Within SevenNet-0 (machine-learned potential), La<sub>2</sub>PdCuGe<sub>2</sub> (space group P-6m2, #187) (+1.6% uniaxial strain parallel to [1-100]) is found to have a lowest zone-centre optic mode frequency (negative when imaginary) of 37.67 cm^-1. Ti<sub>2</sub>Nb<sub>2</sub>SeS (space group Imma, #74) (sheared by +3.38% between the [010] and [001] axes) was studied in HSE06+D3(BJ), where its calculated bandgap energy equals 0.00 eV. Ga2NP (space group R3m) (+1.5% biaxial strain in the (0001) plane) was studied in AM05, where its calculated bandgap energy equals 0.00 eV. Within optB88-vdW, TiNbAs (space group P4/nmm) (on the lattice of ScNbAs) is found to have a calculated bandgap energy of 0.00 eV. NaAgS (space group P-6m2, #187) was studied in MACE-MPA-0 (machine-learned potential), where its single-crystal elastic constant C44 equals 5.56 GPa, its Hill-averaged Poisson ratio equals 0.435, its polycrystalline P-wave velocity equals 3.244 km s⁻¹, its transverse acoustic velocity v<sub>T</sub> in polycrystalline form equals 1.100 km s⁻¹ and its elastic Debye temperature θ<sub>D</sub> equals 131.9 K. ScInAl<sub>2</sub>N<sub>4</sub> (space group C2/m, #12) (biaxial ε<sub>∥</sub> = +2%, (001) plane) was studied in r2SCAN, where its d<sub>max</sub> from Al to its first coordination shell equals 2.160 angstrom and its strain component in the direction normal to (001) equals -1.305 %. Within AM05, MgMoN2 (space group P63/mmc) (-1% uniaxial strain along [0001]) (remark: without LO-TO splitting) is found to have a highest phonon wavenumber at q = 0 (without LO–TO splitting) of 794 cm^-1. Ti4Cu3Hg (space group I4/mmm) was studied in RPA@r2SCAN, where its ΔE<sub>f</sub> equals 0.01 eV/atom.